Calculated properties

initially bare α-MoO3(010), after adsorbing 3.1 HCl per nm², 1.29 nm² cell
functional: r2SCAN+rVV10
remark: a rebuilt layer, which a real surface needn't reach; the slab may be too thin
number of broken back bonds in the cell: 4